Simulation summary

Cu (111), bare, reaction HfCp(NMe2)3 → C11H22HfN3* + H* (by C-H scission; HfCp(NMe2)3 = (cyclopentadienyl)tris(dimethylamido)hafnium) at a full inhibitor layer of hexafluoroacetylacetone (enol) (bound by Hhfac → C5HO2F6* + ½ H2; 2.7 per nm²), A = 1.48 nm², P = 10 Pa | transition-state theory on rev-vdW-DF2//r²SCAN+rVV10 (remark: not checked against measurements; a product has no bond to the surface, and might desorb; an unconfirmed saddle; assumes that the H is carried off; the inhibitors move aside, over an unknown barrier; with estimated vibrations) | log10 of the site-normalised net rate (s⁻¹) at 150 °C, parallel reactions not considered: -13.1 | log10 of the site-normalised net rate (s⁻¹) at 250 °C, parallel reactions not considered: -11.1 | log10 of the site-normalised net rate (s⁻¹) at 350 °C, parallel reactions not considered: -9.7
SiOCH, modeled as methylated amorphous SiO2 with 2.8 Si-CH3 and 1.4 OH per nm², reaction O-H* + MoCp2H2 → O-MoH(C5H5)2* + H2 (MoCp2H2 = bis(cyclopentadienyl)dihydridomolybdenum), A = 1.45 nm², P = 10 Pa | transition-state theory on optB88-vdW//r²SCAN+rVV10 (remark: r2SCAN+rVV10 missed its lab check on sticking probabilities; one patch of a glass that a learned potential made; the slab may have a lower form; with estimated vibrations) | log10 of the site-normalised net rate (s⁻¹) at 150 °C, parallel reactions not considered: -9.5 | log10 of the site-normalised net rate (s⁻¹) at 250 °C, parallel reactions not considered: -7.9 | log10 of the site-normalised net rate (s⁻¹) at 350 °C, parallel reactions not considered: -6.7 | log10 of the site-normalised net rate (s⁻¹) at 450 °C, parallel reactions not considered: -5.9
amorphous Si3N4, surface groups: 4.3 NH2/nm² + 4.3 NH/nm², reaction N-H* + MoCp2H2 → N-MoH(C5H5)2* + H2 (MoCp2H2 = bis(cyclopentadienyl)dihydridomolybdenum) at a full inhibitor layer of acetylacetone (enol) (bound by Hacac + NH2* → C5H7O2* + NH3; 3.4 per nm²), less one molecule per cell,, A = 1.16 nm², P = 10 Pa | transition-state theory on optB88-vdW//r²SCAN+rVV10 (remark: not checked against measurements; a spectator ligand has slipped on or left its metal; an unconfirmed saddle; its edge-sharing tetrahedra may be unusually reactive; one patch of a glass that a learned potential made; the separated products may be too high; the slab has a lower form; with estimated vibrations) | log10 of the site-normalised net rate (s⁻¹) at 150 °C, parallel reactions not considered: -28.0 | log10 of the site-normalised net rate (s⁻¹) at 250 °C, parallel reactions not considered: -22.9 | log10 of the site-normalised net rate (s⁻¹) at 350 °C, parallel reactions not considered: -19.5
bare W(110), reaction OctSH → C8H17S* + H* (by S-H scission; OctSH = 1-octanethiol), 1.48 nm² cell, gas at 10 Pa | transition-state theory on r²SCAN+rVV10 (remark: this method missed its lab check on sticking probabilities; crowded by its periodic images) | log10 of the site-normalised net rate (s⁻¹) at 150 °C, parallel reactions not considered: 4.3 | log10 of the site-normalised net rate (s⁻¹) at 250 °C, parallel reactions not considered: 4.3 | log10 of the site-normalised net rate (s⁻¹) at 350 °C, parallel reactions not considered: 4.2 | log10 of the site-normalised net rate (s⁻¹) at 450 °C, parallel reactions not considered: 4.2
amorphous HfO2 with 6.7 OH per nm², reaction O-H* + HfCp(NMe2)3 → O-Hf(C5H5)(NMe2)2* + HNMe2 (HfCp(NMe2)3 = (cyclopentadienyl)tris(dimethylamido)hafnium) at a full inhibitor layer of iodoethane (bound by EtI → C2H5* + I*; 1.7 per nm²), less one molecule per cell,, 1.19 nm² cell, gas at 10 Pa | transition-state theory on optB88-vdW//r²SCAN+rVV10 (remark: not checked against measurements; one patch of a glass that a learned potential made; with estimated vibrations) | log10 of the site-normalised net rate (s⁻¹) at 150 °C, parallel reactions not considered: 4.0 | log10 of the site-normalised net rate (s⁻¹) at 250 °C, parallel reactions not considered: 3.8 | log10 of the site-normalised net rate (s⁻¹) at 350 °C, parallel reactions not considered: 2.3
amorphous Al2O3 with 7.2 OH/nm², reaction O-H* + MoO2Br2 → O-MoO2Br* + HBr at a full inhibitor layer of acetic acid (bound by AcOH + OH* → C2H3O2* + H2O; 5.4 per nm²), A = 1.11 nm², P = 10 Pa | transition-state theory on rev-vdW-DF2//r²SCAN+rVV10 (remark: not checked against measurements; one patch of a glass that a learned potential made; the reference layer relaxed to a lower form; the slab has a lower form; with estimated vibrations) | log10 of the site-normalised net rate (s⁻¹) at 250 °C, parallel reactions not considered: -10.7 | log10 of the site-normalised net rate (s⁻¹) at 400 °C, parallel reactions not considered: -8.4 | log10 of the site-normalised net rate (s⁻¹) at 550 °C, parallel reactions not considered: -7.0
Ru (0001), bare, reaction HfCpCl3 → Hf(C5H5)Cl2* + Cl* (HfCpCl3 = trichloro(cyclopentadienyl)hafnium) at a full inhibitor layer of acetic acid (bound by AcOH → C2H3O2* + ½ H2; 7.6 per nm²), less one molecule per cell,, A = 1.57 nm², P = 10 Pa | transition-state theory on r²SCAN+rVV10 (remark: not checked against measurements; from a constrained structure, not a true saddle; the final products' energy is unknown; the inhibitors move aside, over an unknown barrier; with estimated vibrations) | log10 of the site-normalised net rate (s⁻¹) at 150 °C, parallel reactions not considered: -30.0 | log10 of the site-normalised net rate (s⁻¹) at 250 °C, parallel reactions not considered: -24.7 | log10 of the site-normalised net rate (s⁻¹) at 350 °C, parallel reactions not considered: -21.0
pristine TiN(100), reaction Ru(PhEt)(Et-chd) → Ru(PhEt)* + Et-chd* (Ru(PhEt)(Et-chd) = (1-ethyl-1,4-cyclohexadiene)(ethylbenzene)ruthenium) at a full inhibitor layer of acetic acid (bound by AcOH → C2H3O2* + ½ H2; 5.6 per nm²), A = 1.78 nm², P = 10 Pa | transition-state theory on r²SCAN+rVV10 (remark: not checked against measurements; a structure isn't fully relaxed; from a constrained structure, not a true saddle; its electronic state is in doubt; the final products' energy is unknown; with estimated vibrations) | log10 of the site-normalised net rate (s⁻¹) at 150 °C, parallel reactions not considered: -53.2 | log10 of the site-normalised net rate (s⁻¹) at 250 °C, parallel reactions not considered: -43.3 | log10 of the site-normalised net rate (s⁻¹) at 350 °C, parallel reactions not considered: -36.5
bare Mo(110), reaction [C6H5O]* + MoCl5 → Cl* + [C6H5O]MoCl4* at a full inhibitor layer of phenol (bound by phenol → C6H5O* + ½ H2; 2.6 per nm²), 1.54 nm² cell, gas at 10 Pa | transition-state theory on r²SCAN+rVV10 (remark: not checked against measurements; each molecule is taken to wait as the bound ion; the adsorbed precursor is ionized, so this holds only at about one per cell; the product can fall back, so it assumes a further step that takes 1 s; with estimated vibrations) | log10 of the site-normalised net rate (s⁻¹) at 250 °C, parallel reactions not considered: -7.9 | log10 of the site-normalised net rate (s⁻¹) at 400 °C, parallel reactions not considered: -7.8 | log10 of the site-normalised net rate (s⁻¹) at 550 °C, parallel reactions not considered: -8.9